Computed values

- orthorhombic HgSTe<sub>4</sub>Zn<sub>4</sub>(100) surface [Imm2, orthorhombic], 6.4-Å-thick slab: MACE-MPA-0 (machine-learned potential) surface energy 0.20 J/m2
- orthorhombic Mo<sub>3</sub>Ti(010) surface [Cmmm, orthorhombic], 6.7-Å-thick slab: r²SCAN surface energy 2.83 J/m2
- rhombohedral AlCTa<sub>2</sub>(11-20) surface [R3m, rhombohedral], 7.7-Å-thick slab: r²SCAN+D3(BJ)-ATM+SOC (remark: doubtful: it includes the strain energy of another functional's geometry) surface energy 3.21 J/m2
- hexagonal IrRhSi<sub>2</sub>Zn<sub>4</sub>(11-20) surface [P-6m2, hexagonal], 8.1-Å-thick slab: HSE06 (remark: doubtful: it includes the strain energy of another functional's geometry) surface energy 1.49 J/m2
- monoclinic BaCu<sub>2</sub>Sr<sub>3</sub>(110) surface [C2/m, monoclinic], 8.3-Å-thick slab: vdW-DF2 (remark: doubtful: it includes the strain energy of another functional's geometry) surface energy 0.42 J/m2
- trigonal Ca<sub>2</sub>N<sub>2</sub>Sr(11-20) surface [P-3m1, trigonal], 5.9-Å-thick slab: PET-OMat-S (machine-learned potential) surface energy 1.00 J/m2
- monoclinic As<sub>2</sub>K(110) surface [C2/m, monoclinic], 13.7-Å-thick slab: LDA (remark: doubtful: it includes the strain energy of another functional's geometry) surface energy 0.57 J/m2
- tetragonal In<sub>6</sub>LaNi<sub>4</sub>(001) surface [I-42m, tetragonal], 14.2-Å-thick slab: HISS (remark: doubtful: it includes the strain energy of another functional's geometry) surface energy 1.43 J/m2
- AuSn2Sb [R3m], (11-20) surface, 6.2 Å film: PBEsol surface energy 0.51 J/m2
- orthorhombic AuIn<sub>4</sub>IrSr<sub>2</sub>(010) surface [Amm2, orthorhombic], 9.0-Å-thick slab: LDA (remark: doubtful: it includes the strain energy of another functional's geometry) surface energy 1.17 J/m2
- PbSe2 [Pa-3], (110) surface, 5.1 Å film: SevenNet-l3i5 (machine-learned potential) surface energy 0.16 J/m2
- ZnSb2 [P21/c], (001) surface, 8.6 Å film: r²SCAN+SOC (remark: doubtful: it includes the strain energy of another functional's geometry) surface energy 0.46 J/m2
- TaAlSi [P3212], (0001) surface, 9.0 Å film: MS-B86bl surface energy 2.09 J/m2
- Co3Ni [Pm-3m], (111) surface, 10.0 Å film: HSE06 (remark: doubtful: it includes the strain energy of another functional's geometry) surface energy 1.51 J/m2
- trigonal LaPd<sub>2</sub>Sb<sub>2</sub>Zr(11-20) surface [P-3m1, trigonal], 9.1-Å-thick slab: r²SCAN+SOC surface energy 1.11 J/m2
- tetragonal Ni<sub>2</sub>PtTi<sub>2</sub>(100) surface [P4/mbm, tetragonal], 13.4-Å-thick slab: PET-OMat-S (machine-learned potential) surface energy 2.09 J/m2
- MgCdSTe [R3m], (11-20) surface, 6.5 Å film: PBEsol surface energy 0.36 J/m2
- tetragonal CaPt<sub>2</sub>ScTi(100) surface [I-4m2, tetragonal], 10.9-Å-thick slab: SevenNet-0 (machine-learned potential) surface energy 0.87 J/m2
- AgBSe2 [I-42d], (110) surface, 10.0 Å film: r²SCAN surface energy 0.18 J/m2
- MnRh2Sb [I4/mmm], (100) surface, 6.1 Å film: r²SCAN surface energy 1.49 J/m2
- KCNSe [P21/c], (010) surface, 3.7 Å film: r²SCAN surface energy 0.15 J/m2
- cubic AlMgScY(110) surface [F-43m, cubic], 5.0-Å-thick slab: PBEsol surface energy 1.26 J/m2
- rhombohedral Ag<sub>2</sub>GaSc<sub>4</sub>Zn(11-20) surface [R-3m, rhombohedral], 7.1-Å-thick slab: HSE06 (remark: doubtful: it includes the strain energy of another functional's geometry) surface energy 1.33 J/m2
- orthorhombic trinickel phosphide(001) surface [Cmcm, orthorhombic], 6.6-Å-thick slab: PET-OMat-S (machine-learned potential) surface energy 1.94 J/m2